Relaxed structures from a DFT study of the reaction P-O + HCl → P-Cl + H-O of one molecule with one P-O bond in borophosphosilicate glass with three B and two P to 14 Si (modelled as Si28B6P4O75)

They can include metastable forms, forms that only their symmetry keeps from distorting, and reference structures, such as a clean host or a free molecule. Many lattices were held, and may come from another functional. Learned potentials proposed many of the starting structures, and made any amorphous part.

A cell of the film with the gas or its products, at a minimum along the reaction's path (6 B, 1 Cl, 1 H, 75 O, 4 P and 28 Si atoms), relaxed in r2SCAN+rVV10:
115
Lattice="11.6022 -0.2262 0.2442 -0.2275 11.764 -0.137 0.246 -0.1383 11.7051" pbc="T T T"
O 1.376 8.848 0.016
Si 5.889 8.521 0.083
O 4.834 9.723 0.312
O 10.619 0.432 0.382
O 8.299 1.663 0.459
O 5.297 7.069 0.482
O 9.666 3.826 0.735
O 2.717 3.405 0.804
Si 10.274 5.316 0.83
O 8.118 10.902 0.787
H 4.156 4.296 0.978
O 7.202 8.744 1.007
Si 9.187 0.501 1.124
O 0.213 5.53 1.103
O 4.795 0.543 1.228
P 1.904 9.099 1.448
O 2.596 10.511 1.425
Si 4.236 10.748 1.393
O 4.951 4.574 1.478
B 7.876 9.796 1.544
O 7.213 5.72 1.682
Si 5.602 6.005 1.691
O 9.504 6.249 1.889
O 2.756 8.029 1.966
P 2.172 3.484 2.161
Cl 0.468 2.479 2.306
B 0.831 5.803 2.291
B 8.204 6.396 2.296
O 0.577 9.3 2.261
O 9.48 0.812 2.702
O 1.85 4.931 2.695
O 8.33 9.759 2.824
O 4.95 10.442 2.798
O 5.187 6.649 3.11
O 0.447 6.776 3.151
O 3.077 2.881 3.259
O 7.947 7.216 3.344
Si 0.126 8.322 3.518
Si 8.613 8.586 3.903
O 10.188 8.348 4.037
O 7.447 0.864 4.054
P 9.005 0.736 4.19
Si 4.558 10.193 4.34
O 2.969 10.423 4.468
O 5.177 2.025 4.574
Si 4.977 7.103 4.623
O 9.419 2.133 4.794
Si 3.684 2.589 4.752
O 4.954 8.71 4.777
O 0.948 8.781 4.8
O 9.285 11.385 4.84
Si 6.247 0.972 5.164
O 3.566 6.513 5.153
O 5.357 11.279 5.242
O 7.856 8.781 5.314
O 0.24 1.805 5.351
O 2.816 1.458 5.493
O 1.308 5.009 5.473
Si 1.842 9.896 5.508
O 3.682 3.951 5.602
O 6.213 6.644 5.594
Si 2.842 5.304 5.914
Si 10.516 2.403 5.982
O 10.692 4.01 5.96
B 11.608 5.003 6.024
O 1.032 11.208 6.008
Si 1.406 1.05 6.176
Si 7.394 7.543 6.254
O 11.217 6.274 6.392
O 6.877 1.517 6.545
O 8.733 6.588 6.478
O 2.593 9.111 6.699
P 10.078 7.055 7.145
O 10.334 8.485 7.182
O 10.04 1.998 7.459
O 2.828 5.609 7.49
O 1.304 1.642 7.672
O 6.932 8.088 7.687
Si 6.814 1.341 8.149
Si 3.091 9.403 8.19
O 3.054 11.011 8.375
O 5.646 0.293 8.503
O 4.544 8.793 8.463
O 10.005 6.379 8.568
O 8.188 0.754 8.752
Si 9.67 1.376 8.896
O 6.497 2.758 8.861
Si 5.844 7.922 8.852
O 3.527 1.836 8.972
Si 1.953 2.22 9.033
Si 2.2 5.36 8.956
O 1.804 3.807 9.12
O 0.845 6.185 9.148
O 5.486 6.36 9.066
Si 4.195 0.378 9.18
O 2.039 8.774 9.219
O 10.657 0.209 9.425
B 4.671 5.568 9.817
Si 11.029 6.554 9.828
O 9.715 2.561 10.017
O 3.333 5.859 9.985
O 6.508 8.443 10.224
O 1.184 1.534 10.283
O 11.21 8.086 10.303
Si 0.947 9.17 10.313
O 0.609 10.723 10.342
Si 6.202 3.236 10.391
O 5.126 4.412 10.351
Si 11.673 0.143 10.689
O 4.28 0.116 10.773
O 10.389 5.743 11.04
O 7.598 3.715 11.055
O 5.623 2.021 11.278
Si 8.943 2.904 11.411
B 4.977 0.901 11.659

A cell of the film after the reaction (6 B, 1 Cl, 1 H, 75 O, 4 P and 28 Si atoms), relaxed in r2SCAN+rVV10:
115
Lattice="11.6022 -0.2262 0.2442 -0.2275 11.764 -0.137 0.246 -0.1383 11.7051" pbc="T T T"
O 1.329 8.842 0.044
Si 5.88 8.528 0.087
O 4.822 9.726 0.312
O 10.61 0.425 0.377
O 8.298 1.673 0.466
O 5.287 7.076 0.484
O 9.653 3.846 0.738
O 2.708 3.443 0.802
Si 10.286 5.326 0.816
O 8.103 10.91 0.794
H 4.147 4.295 0.986
O 7.187 8.751 1.019
Si 9.181 0.504 1.125
O 0.208 5.52 1.134
O 4.784 0.547 1.227
O 2.582 10.513 1.42
Si 4.222 10.752 1.392
O 4.964 4.568 1.454
P 1.889 9.1 1.462
B 7.869 9.802 1.551
O 7.214 5.729 1.662
Si 5.603 6.002 1.684
O 9.499 6.301 1.826
O 2.751 8.032 1.97
P 2.162 3.478 2.16
Cl 0.47 2.453 2.281
B 0.82 5.794 2.322
B 8.206 6.414 2.265
O 0.577 9.307 2.294
O 9.485 0.811 2.702
O 1.828 4.909 2.732
O 8.334 9.76 2.827
O 4.93 10.45 2.8
O 5.186 6.627 3.111
O 3.074 2.851 3.239
O 0.445 6.773 3.178
O 7.952 7.213 3.331
Si 0.123 8.321 3.543
Si 8.61 8.582 3.901
O 7.456 0.845 4.058
O 10.182 8.341 4.05
P 9.014 0.729 4.191
Si 4.55 10.188 4.343
O 2.962 10.418 4.49
O 5.179 2 4.552
Si 4.973 7.095 4.62
Si 3.69 2.573 4.732
O 9.419 2.129 4.795
O 4.948 8.702 4.763
O 0.936 8.784 4.827
O 9.304 11.381 4.84
Si 6.25 0.957 5.16
O 3.56 6.513 5.156
O 5.362 11.265 5.245
O 7.845 8.775 5.308
O 0.242 1.806 5.35
O 2.818 1.458 5.492
O 1.318 5.001 5.515
Si 1.835 9.897 5.532
O 3.702 3.945 5.56
O 6.205 6.642 5.598
Si 2.864 5.287 5.915
Si 10.517 2.404 5.982
O 10.695 4.011 5.952
B 11.612 5.002 6.031
O 1.034 11.216 6.03
Si 1.408 1.058 6.181
Si 7.389 7.538 6.253
O 11.212 6.278 6.373
O 6.87 1.516 6.54
O 8.728 6.58 6.468
O 2.577 9.105 6.725
P 10.072 7.05 7.132
O 10.319 8.481 7.175
O 10.04 2.006 7.46
O 2.901 5.55 7.498
O 1.305 1.668 7.671
O 6.945 8.083 7.693
Si 6.812 1.346 8.146
Si 3.102 9.411 8.204
O 3.055 11.021 8.37
O 5.644 0.3 8.506
O 4.563 8.812 8.455
O 10.008 6.368 8.553
O 8.187 0.759 8.747
Si 9.669 1.381 8.896
O 6.495 2.763 8.857
Si 2.221 5.356 8.948
Si 5.854 7.932 8.857
O 3.524 1.846 8.975
Si 1.95 2.229 9.042
O 0.872 6.208 9.059
O 5.487 6.374 9.079
Si 4.193 0.387 9.18
O 1.795 3.815 9.153
O 2.082 8.784 9.265
O 10.658 0.213 9.419
B 4.67 5.578 9.823
Si 11.059 6.548 9.789
O 9.714 2.562 10.022
O 3.332 5.873 9.993
O 6.513 8.454 10.232
O 1.183 1.529 10.285
O 5.12 4.414 10.342
O 11.225 8.079 10.269
Si 0.949 9.169 10.321
O 0.602 10.72 10.34
Si 6.197 3.24 10.388
Si 11.669 0.14 10.687
O 4.271 0.121 10.772
O 7.594 3.719 11.049
O 10.468 5.713 11.009
O 5.621 2.022 11.275
Si 8.939 2.913 11.413
B 4.972 0.904 11.658

A cell of the film after the reaction (6 B, 1 Cl, 1 H, 75 O, 4 P and 28 Si atoms), relaxed in r2SCAN+rVV10:
115
Lattice="11.586 -0.1033 0.2494 -0.1051 11.793 0.2544 0.2481 0.2535 11.7058" pbc="T T T"
Si 7.488 2.631 0.313
H 3.035 8.567 0.347
Si 2.039 6.542 0.76
O 3.091 7.742 0.892
O 0.486 6.984 0.958
O 6.235 2.004 1.111
O 8.012 3.943 1.062
Si 5.764 10.518 1.077
O 9.908 8.351 1.17
O 7.315 10.994 1.162
B 6.049 7.803 1.252
O 1.007 10.475 1.506
O 5.606 9.03 1.645
O 9.72 5.739 1.774
O 2.46 5.514 1.946
Si 10.617 7.06 1.856
O 4.942 11.541 2.028
O 11.362 0.766 2.105
Si 9.085 4.32 2.207
O 6.126 6.82 2.2
O 2.376 0.701 2.253
Si 5.488 1.229 2.288
O 10.116 3.07 2.273
Si 0.874 11.716 2.578
O 4.196 2.087 2.722
O 8.867 0.704 2.902
Si 10.235 1.598 2.897
B 2.978 1.598 3.074
Si 2.666 5.881 3.503
O 10.799 7.458 3.453
O 6.399 1.129 3.628
O 8.299 4.389 3.617
Si 5.63 6.96 3.749
O 4.085 6.523 3.851
O 1.49 6.96 3.946
Si 7.755 0.354 4.033
O 0.561 11.04 3.987
O 2.387 1.988 4.235
O 11.208 5.082 4.254
O 5.745 8.461 4.289
O 2.411 4.595 4.389
P 11.557 6.486 4.43
O 10.686 1.686 4.452
O 7.301 10.575 4.455
O 6.563 6.05 4.69
Si 7.566 4.827 4.974
B 1.081 10.548 5.138
Si 2.796 3.262 5.154
Si 6.204 9.662 5.227
O 8.355 0.892 5.446
O 4.373 3.34 5.456
O 2.337 10.861 5.548
O 6.731 3.586 5.581
O 4.92 10.571 5.604
Si 9.819 1.491 5.789
O 11.259 7.053 5.844
O 0.252 9.722 5.836
B 5.568 3.063 6.054
O 8.684 5.25 6.092
O 9.74 2.873 6.549
O 1.873 3.175 6.469
Si 3.617 10.748 6.531
Si 0.314 8.292 6.558
O 6.808 9.02 6.583
O 10.62 0.425 6.731
O 1.845 7.945 6.904
O 3.853 0.31 7.121
O 5.613 2.249 7.143
Si 9.349 4.271 7.201
O 3.48 9.527 7.595
O 1.009 1.087 7.834
O 10.741 4.848 7.847
Si 1.765 2.546 7.934
B 2.682 8.468 7.872
Si 4.519 1.463 8.038
O 8.799 9.851 8.023
O 10.955 8.262 8.105
Si 7.242 9.392 8.081
P 11.106 0.501 8.218
O 8.292 4.008 8.36
O 3.241 2.34 8.547
O 6.307 10.593 8.619
O 0.836 3.507 8.848
O 5.768 4.599 8.801
O 3.531 5.381 8.777
O 0.956 5.953 8.811
Si 10.149 9.47 8.793
O 11.157 10.773 8.826
O 10.282 1.281 9.129
O 2.706 7.885 9.102
O 7.11 8.139 9.071
P 11.505 4.684 9.21
B 4.835 5.515 9.175
O 5.332 0.941 9.32
Si 7.255 4.427 9.483
Si 2.398 6.333 9.462
Si 6.218 11.52 9.943
O 5.163 6.603 9.955
O 7.647 5.846 10.166
Si 6.682 7.138 10.255
O 9.803 9.012 10.302
O 10.685 4.697 10.408
O 7.742 11.91 10.354
O 7.159 3.264 10.573
Cl 1.441 0.783 10.833
O 2.363 6.053 11.035
O 0.457 9.84 11.102
O 5.583 10.781 11.227
O 2.927 10.213 11.333
Si 8.636 0.188 11.525
O 6.737 7.857 11.681
Si 10.423 9.619 11.658
P 1.603 10.707 11.691
O 8.884 1.736 11.899
O 9.902 11.123 11.862

A cell of the film with the gas or its products, at a minimum along the reaction's path (6 B, 1 Cl, 1 H, 75 O, 4 P and 28 Si atoms), relaxed in r2SCAN+rVV10:
115
Lattice="11.586 -0.1033 0.2494 -0.1051 11.793 0.2544 0.2481 0.2535 11.7058" pbc="T T T"
Si 7.294 2.345 0.412
O 8.377 1.128 0.485
O -0.019 9.686 0.518
Si 1.86 6.96 0.721
O 2.144 8.582 0.819
O 0.282 6.679 0.875
O 5.869 1.759 0.962
O 9.578 7.946 1.022
O 1.928 11.054 0.965
Si 5.389 10.313 1.228
O 7.749 3.585 1.323
O 6.997 10.59 1.321
B 5.933 7.687 1.368
O 0.129 0.945 1.632
O 5.134 8.775 1.641
O 9.563 5.407 1.801
Si 10.396 6.758 1.764
O 2.737 6.253 1.885
Si 1.457 0.103 1.992
Si 8.917 4.034 2.343
O 4.747 11.348 2.3
Si 5.531 1.007 2.361
O 2.588 1.158 2.382
O 9.997 2.832 2.363
O 6.185 6.835 2.402
O 9.425 0.208 2.899
Si 10.548 1.4 2.85
O 6.887 0.866 3.192
O 4.582 1.901 3.319
O 10.663 7.313 3.297
B 3.229 1.761 3.408
O 1.02 10.86 3.439
Si 2.741 6.267 3.507
O 8.238 4.272 3.787
Si 8.162 0.247 3.918
O 1.413 7.162 3.913
Si 5.717 7.094 3.952
O 2.517 4.82 4.147
O 4.101 6.919 4.068
O 11.074 1.618 4.394
O 11.3 5.125 4.412
P 11.499 6.568 4.392
O 2.583 2.257 4.496
O 6.085 8.574 4.456
B 1.456 10.553 4.692
O 6.531 6.038 4.843
O 7.736 10.584 4.779
O 8.596 1.31 5.058
Si 7.533 4.808 5.129
O 2.72 10.902 5.077
Si 2.833 3.678 5.232
Si 6.529 9.75 5.46
O 0.577 9.909 5.519
Si 10.044 1.678 5.651
O 4.364 3.956 5.673
O 11.115 7.331 5.68
O 5.282 10.768 5.686
O 6.699 3.615 5.835
B 5.431 3.24 6.156
O 8.697 5.28 6.174
Si 0.305 8.549 6.328
Si 3.785 10.733 6.297
O 10.06 3.049 6.475
O 1.853 3.647 6.525
O 10.514 0.501 6.705
O 1.697 7.937 6.836
O 5.226 2.143 6.927
O 7.029 9.096 6.852
O 3.625 9.314 7.032
O 3.65 0.121 7.103
Si 9.5 4.359 7.236
B 2.807 8.358 7.522
O 0.882 1.395 7.674
Cl 7.681 1.186 7.772
O 10.849 8.668 7.763
Si 1.695 2.803 7.893
O 10.831 5.078 7.891
Si 4.287 1.341 7.955
P 11.071 0.665 8.153
Si 7.281 9.349 8.424
O 3.105 2.322 8.48
O 8.507 4.039 8.453
H 8.752 1.253 8.572
O 8.753 10.013 8.642
O 3.144 7.751 8.684
O 11.228 10.997 8.85
O 0.813 3.677 8.931
O 5.903 4.454 8.922
O 1.119 6.103 8.885
Si 10.296 9.643 8.895
O 3.618 5.194 9.037
O 6.066 10.254 8.983
O 10.217 1.408 9.095
O 5.06 0.799 9.256
P 11.581 4.92 9.269
B 4.951 5.343 9.338
O 7.304 7.962 9.251
Si 2.619 6.429 9.432
Si 7.412 4.297 9.585
O 5.281 6.456 10.078
Si 5.851 11.397 10.107
O 10.526 8.924 10.315
O 7.718 5.67 10.407
Si 6.785 6.987 10.422
O 1.999 10.181 10.385
O 10.756 5.01 10.46
O 7.341 3.061 10.599
O 7.333 11.799 10.629
O 2.585 6.637 11.018
O 5.095 10.816 11.43
O 6.723 7.756 11.834
Si 10.375 9.43 11.835
P 1.736 10.08 11.811
O 9.515 10.775 11.827
Si 8.191 11.661 11.986

A cell of the film with the gas or its products, at a minimum along the reaction's path (6 B, 1 Cl, 1 H, 75 O, 4 P and 28 Si atoms), relaxed in r2SCAN+rVV10:
115
Lattice="11.586 -0.1033 0.2494 -0.1051 11.793 0.2544 0.2481 0.2535 11.7058" pbc="T T T"
O 8.436 1.159 0.259
Si 7.375 2.394 0.379
O 2.107 8.713 0.479
Si 1.833 7.111 0.715
O 1.556 11.067 0.911
O 6.027 1.815 1.075
O 0.297 6.882 1.103
Si 5.279 10.482 1.216
O 7.932 3.612 1.256
B 5.858 7.851 1.269
O 6.865 10.822 1.277
O 9.523 8.055 1.401
O 5.094 8.932 1.641
O 9.653 5.484 1.859
O 2.861 6.63 1.853
Si 10.423 6.864 2.026
O 11.285 0.512 2.072
O 6.099 6.878 2.194
O 10.198 2.898 2.293
Si 9.077 4.06 2.299
O 4.623 11.504 2.289
Si 1.003 11.675 2.327
Si 5.344 1.185 2.394
O 2.152 0.968 2.559
Si 10.289 1.43 2.944
O 4.146 2.147 2.863
O 8.851 0.67 2.984
B 2.885 1.828 3.283
Si 2.903 6.419 3.449
O 0.823 10.486 3.394
O 6.372 1.132 3.649
O 10.708 7.209 3.612
O 8.423 4.181 3.773
O 2.924 4.866 3.807
Si 5.822 7.095 3.791
O 1.537 7.114 4.043
O 4.221 7.086 4.089
Si 7.759 0.483 4.162
P 0.087 6.505 4.31
O 6.388 8.509 4.254
O 2.41 2.413 4.417
O 11.578 4.955 4.407
O 10.755 1.584 4.503
O 6.617 5.953 4.585
B 1.115 10.274 4.72
O 7.443 10.738 4.803
Si 3.068 3.787 4.983
Si 7.677 4.836 5.037
O 2.323 10.671 5.202
Si 6.343 9.693 5.331
O 4.62 3.636 5.368
O 4.891 10.388 5.379
O 8.347 1.205 5.492
O 0.139 9.655 5.456
O 6.919 3.664 5.831
Si 9.856 1.65 5.852
O 11.346 6.959 5.956
B 5.682 3.183 6.094
O 8.767 5.403 6.119
Si 3.559 10.735 6.239
O 2.275 4.227 6.333
Si 0.128 8.436 6.513
O 3.858 0.402 6.624
O 9.839 3.059 6.599
O 6.748 9.094 6.772
O 10.516 0.551 6.895
O 0.834 2.168 6.874
O 5.58 2.265 7.086
O 1.593 8.278 7.118
Si 9.393 4.444 7.275
O 3.49 9.657 7.435
P 0.241 0.85 7.472
Si 1.891 3.229 7.538
O 1.093 11.546 7.674
Si 4.363 1.435 7.752
O 10.744 5.101 7.937
O 10.556 8.371 7.867
B 2.666 8.681 7.854
O 3.141 2.43 8.144
Si 7.016 9.263 8.345
O 8.323 4.189 8.443
O 8.507 9.831 8.605
O 1.078 3.961 8.723
O 0.936 6.338 8.941
O 5.75 4.58 8.984
O 3.484 5.381 8.993
O 2.989 7.985 8.982
O 5.899 10.235 8.974
O 4.942 0.778 9.101
O 6.923 7.825 9.066
Si 9.943 9.257 9.064
P 11.592 4.968 9.249
H 0.29 10.533 9.322
B 4.786 5.438 9.431
Cl 11.188 1.381 9.523
Si 2.464 6.559 9.503
O 10.898 10.465 9.456
Si 7.267 4.41 9.622
Si 5.714 11.419 10.05
O 1.831 10.492 10.213
O 5.094 6.438 10.329
Si 6.609 7.043 10.437
O 10.831 4.773 10.47
O 7.594 5.761 10.476
O 9.802 8.423 10.479
O 7.224 11.853 10.487
O 7.241 3.147 10.606
O 2.39 6.529 11.1
O 4.963 10.955 11.417
P 1.536 10.17 11.606
O 6.645 8.028 11.713
Si 10.09 9.271 11.841
O 9.313 10.669 11.804
Si 8.095 11.704 11.853
O 11.651 9.658 12.112

A cell of the film after the reaction (6 B, 1 Cl, 1 H, 75 O, 4 P and 28 Si atoms), relaxed in r2SCAN+rVV10:
115
Lattice="11.586 -0.1033 0.2494 -0.1051 11.793 0.2544 0.2481 0.2535 11.7058" pbc="T T T"
O 8.537 1.314 0.309
Si 7.433 2.522 0.37
O 2.228 8.756 0.572
Si 1.927 7.159 0.765
O 1.447 11.054 0.942
O 6.133 1.889 1.1
O 7.942 3.81 1.173
O 0.398 6.912 1.154
Si 5.542 10.496 1.199
B 5.857 7.77 1.289
O 9.825 8.297 1.334
O 7.14 10.814 1.262
O 5.259 8.963 1.597
O 9.67 5.657 1.811
O 2.905 6.637 1.934
O 11.418 0.781 2.036
Si 10.513 6.997 2.008
Si 9.044 4.247 2.27
O 6.051 6.859 2.287
O 4.869 11.505 2.27
Si 1.051 11.808 2.315
O 2.367 0.984 2.421
Si 5.519 1.198 2.421
O 10.075 3.008 2.359
Si 10.345 1.542 2.962
O 4.322 2.117 2.969
O 9.037 0.564 3.08
B 3.025 1.806 3.256
Si 2.854 6.429 3.535
O 0.788 10.723 3.471
O 6.575 1.139 3.644
O 10.703 7.337 3.606
O 8.322 4.444 3.696
O 2.781 4.883 3.918
Si 5.768 7.185 3.867
O 1.492 7.165 4.091
Si 7.905 0.455 4.247
O 4.176 7.077 4.192
O 6.231 8.691 4.163
O 2.461 2.359 4.366
O 10.89 1.718 4.489
O 11.457 5.065 4.457
P 11.603 6.509 4.6
O 6.633 6.174 4.768
B 1.093 10.431 4.773
Si 3.002 3.744 5.024
O 7.46 10.761 5.027
Si 7.648 4.957 5.054
O 2.281 10.833 5.31
O 4.566 3.74 5.401
Si 6.223 9.769 5.352
O 4.856 10.628 5.405
O 8.503 1.267 5.519
O 0.146 9.731 5.455
O 6.885 3.716 5.734
Si 10.027 1.691 5.854
B 5.66 3.212 6.017
O 11.243 7.094 5.978
O 8.794 5.379 6.138
Si 3.53 10.787 6.331
O 2.173 3.998 6.394
Si 0.159 8.54 6.539
O 10.052 3.072 6.65
O 6.345 8.921 6.721
O 10.686 0.537 6.804
O 3.753 0.357 6.914
O 5.596 2.19 6.909
O 1.642 8.206 7.022
O 1.169 1.725 7.131
Si 9.431 4.416 7.274
O 3.536 9.567 7.394
P 0.254 0.551 7.589
Si 1.962 3.046 7.676
Si 4.491 1.455 7.83
B 2.689 8.596 7.799
O 0.787 11.04 7.932
O 10.699 5.125 8.03
O 10.715 8.58 7.983
O 3.338 2.503 8.325
O 8.29 4.027 8.34
Si 6.621 8.846 8.298
O 8.162 8.412 8.468
O 0.979 3.787 8.721
O 9.382 10.714 8.711
O 5.678 4.415 8.881
O 2.959 7.897 8.937
Si 9.531 9.127 8.898
O 6.232 10.274 8.941
O 3.422 5.271 9.035
O 0.934 6.202 9.033
O 5.301 0.851 9.089
O 5.849 7.689 9.124
H 8.73 11.221 9.224
P 11.568 4.854 9.306
Si 7.228 4.37 9.483
B 4.694 5.125 9.524
Si 2.458 6.498 9.538
Cl 11.128 1.12 9.59
Si 6.023 11.445 10.021
O 7.536 5.85 10.103
Si 6.287 6.834 10.44
O 9.792 8.716 10.447
O 2.546 10.691 10.354
O 10.813 4.624 10.526
O 7.567 11.844 10.467
O 7.258 3.209 10.591
O 5.021 5.832 10.673
O 2.455 6.596 11.133
O 0.372 9.748 11.264
O 5.29 11.004 11.39
P 1.831 10.24 11.529
O 6.524 7.776 11.715
Si 10.36 9.473 11.739
O 9.717 10.944 11.885
Si 8.366 11.814 11.911

A cell of the film after the reaction (6 B, 1 Cl, 1 H, 75 O, 4 P and 28 Si atoms), relaxed in r2SCAN+rVV10:
115
Lattice="11.5217 0.0742 -0.0318 0.0749 11.6752 -0.374 -0.0308 -0.3733 11.58" pbc="T T T"
O 3.966 5.207 0.033
O 3.772 10.39 0.141
O 6.307 11.122 0.127
Si 3.601 3.636 0.331
O 1.855 6.475 0.335
Si 7.232 0.717 0.361
O 2.013 3.372 0.448
Si 8.517 8.017 0.431
Si 0.36 0.71 0.572
O 9.213 9.446 0.63
O 4.073 7.651 0.746
O 11.182 11.218 0.835
P 3.339 6.397 0.865
O 8.648 0.367 1.037
O 6.584 1.98 1.148
Si 5.009 10.842 1.053
Si 9.65 10.862 1.243
O 9.546 5.026 1.312
B 1.234 3.103 1.551
O 0.628 1.878 1.653
O 4.269 3.159 1.712
O 8.278 7.305 1.865
O 4.587 0.59 2.167
Si 5.32 2.037 2.16
O 5.417 9.766 2.178
O 3.173 5.805 2.26
O 1.077 4.032 2.524
Si 8.828 5.893 2.474
H 3.738 7.993 2.762
O 9.529 10.822 2.845
O 7.567 5.081 3.071
O 9.974 6.233 3.546
B 5.439 9.859 3.541
O 5.811 2.445 3.643
O 5.297 5.366 3.577
O 3.809 7.708 3.691
B 6.574 5.735 3.773
Si 3.839 6.055 3.848
Si 1.462 4.066 4.098
O 6.52 9.374 4.209
O 4.436 10.554 4.152
Si 10.37 11.076 4.191
O -0.008 0.343 4.268
O 1.672 2.498 4.488
O 2.751 4.957 4.458
O 6.955 6.777 4.578
O 10.933 9.657 4.748
O 0.224 4.696 4.928
Si 10.502 5.788 4.995
Si 1.066 1.163 5.158
P 5.83 2.145 5.164
Si 7.104 8.244 5.18
O 6.955 1.048 5.267
O 4.508 1.364 5.438
O 2.257 0.136 5.519
O 8.658 8.549 5.471
Si 3.84 -0.114 5.643
O 4.3 6.443 5.632
O 9.316 0.008 5.697
O 10.922 7.166 5.744
O 9.302 5.036 5.762
Si 10.232 8.628 5.79
O 6.013 3.314 6.013
Si 8.235 1.026 6.305
O 8.824 2.51 6.362
O 0.248 1.607 6.486
Cl 2.378 8.447 6.463
O 6.296 8.352 6.574
O 4.254 10.954 6.718
P 3.604 6.957 6.831
Si 9.207 3.954 6.955
O 10.479 9.209 7.271
O 1.818 3.468 7.385
O 2.711 5.914 7.499
Si 0.396 2.746 7.605
O 10.714 3.881 7.594
O 7.655 0.426 7.67
B 5.929 7.878 7.764
O 4.597 7.41 7.93
O 8.141 4.55 7.994
Si 4.683 11.365 8.213
Si 2.702 4.47 8.268
O 4.843 1.292 8.531
O 4.171 3.891 8.475
O 11.116 11.434 8.524
Si 10.298 10.004 8.636
O 6.08 10.635 8.599
Si 7.541 11.359 8.706
O 6.716 7.851 8.842
O 9.496 1.759 8.996
O 8.748 10.295 8.97
O 0.483 1.952 9.053
O 3.525 10.897 9.231
Si 4.946 2.71 9.278
P 10.754 1.195 9.464
O 6.454 3.186 9.51
Si 7.512 4.393 9.465
O 1.962 4.755 9.653
O 0.613 7.039 9.815
O 11.043 9.188 9.802
O 6.744 5.749 9.911
B 0.69 8.398 9.938
B 6.841 7.106 9.983
O 1.896 9.006 10.135
O 7.377 0.654 10.374
O 8.733 4.15 10.489
Si 2.727 10.344 10.521
Si 1.02 5.677 10.57
O 4.186 2.437 10.684
O 11.272 4.832 10.902
O 10.859 1.092 11.002
O 7.137 7.775 11.134
O 9.461 6.651 11.16
Si 9.741 5.055 11.347
O 1.652 -0.164 11.404

A cell of the film with the gas or its products, at a minimum along the reaction's path (6 B, 1 Cl, 1 H, 75 O, 4 P and 28 Si atoms), relaxed in r2SCAN+rVV10:
115
Lattice="11.586 -0.1033 0.2494 -0.1051 11.793 0.2544 0.2481 0.2535 11.7058" pbc="T T T"
H 4.45 2.635 0.35
Cl 3.678 3.671 0.267
O 8.373 1.05 0.442
Si 7.295 2.266 0.421
O -0.056 9.599 0.397
Si 1.839 6.945 0.704
O 2.124 8.571 0.766
O 1.841 11.05 0.798
O 0.263 6.663 0.86
O 5.889 1.634 1.008
O 9.544 7.882 0.996
Si 5.39 10.208 1.192
O 6.987 10.524 1.234
O 7.759 3.494 1.336
B 5.91 7.561 1.347
O 5.138 8.672 1.603
O 0.094 0.899 1.672
Si 10.377 6.709 1.749
O 9.574 5.338 1.768
Si 1.451 0.056 1.883
O 2.696 6.259 1.894
O 2.625 1.088 2.213
Si 8.924 3.985 2.348
O 4.754 11.217 2.292
Si 5.531 0.865 2.405
O 9.992 2.777 2.428
O 6.132 6.712 2.39
Si 10.524 1.337 2.909
O 9.384 0.167 2.956
O 6.861 0.739 3.27
B 3.191 1.691 3.287
O 4.553 1.764 3.323
O 10.628 7.255 3.288
O 1.112 10.77 3.311
Si 2.702 6.231 3.516
O 8.247 4.287 3.777
Si 5.675 7.013 3.934
O 1.373 7.116 3.937
Si 8.144 0.131 3.998
O 4.06 6.892 4.074
O 2.534 4.787 4.173
O 2.469 2.219 4.304
P 11.453 6.545 4.416
O 6.073 8.498 4.394
O 11.008 1.507 4.469
O 11.254 5.104 4.482
B 1.508 10.513 4.587
O 7.755 10.437 4.794
O 6.477 5.974 4.856
O 2.759 10.876 5
Si 7.516 4.77 5.122
O 8.524 1.115 5.232
Si 2.791 3.551 5.171
Si 6.514 9.628 5.44
O 0.601 9.908 5.405
Si 9.99 1.571 5.734
O 6.696 3.53 5.74
O 4.325 3.656 5.66
O 11.06 7.362 5.673
O 5.294 10.675 5.669
B 5.478 3.088 6.141
O 8.632 5.23 6.223
Si 0.276 8.601 6.275
Si 3.786 10.714 6.253
O 1.793 3.497 6.448
O 9.963 2.991 6.457
O 10.462 0.467 6.845
O 1.636 7.958 6.826
O 6.965 8.941 6.834
O 3.687 0.164 6.993
O 5.459 2.064 7.038
O 3.554 9.344 7.055
Si 9.405 4.26 7.275
B 2.736 8.377 7.529
O 10.838 8.854 7.684
O 0.866 1.325 7.781
Si 4.339 1.315 7.925
Si 1.696 2.734 7.871
O 10.719 4.971 7.965
P 10.986 0.737 8.303
O 3.155 2.316 8.393
O 8.345 3.85 8.411
Si 7.234 9.268 8.39
O 8.667 10.01 8.564
O 3.058 7.755 8.683
O 0.872 3.668 8.903
O 5.782 4.358 8.932
O 1.016 6.097 8.896
Si 10.213 9.687 8.883
O 6.025 10.207 8.912
O 3.533 5.2 8.969
O 10.18 1.613 9.14
O 11.051 11.076 9.092
O 5.053 0.729 9.241
P 11.547 4.838 9.301
B 4.861 5.299 9.305
O 7.303 7.925 9.274
Si 2.536 6.419 9.408
Si 7.295 4.184 9.568
O 5.239 6.432 9.992
Si 5.823 11.312 10.075
O 10.399 8.823 10.236
O 7.665 5.573 10.333
O 1.973 10.078 10.274
Si 6.748 6.9 10.383
O 10.766 4.865 10.524
O 7.315 11.761 10.53
O 7.22 2.987 10.633
O 2.552 6.608 11.002
O 5.083 10.722 11.398
P 1.694 10.024 11.699
O 6.705 7.611 11.823
Si 10.321 9.339 11.761
O 9.486 10.703 11.755
Si 8.174 11.601 11.894
